First-principles data

1. IrCo2Si6 (space group P-3m1): DFT-PBEsol (remark: doubtful: it includes the strain energy of another functional's geometry) formation energy -0.5 eV/atom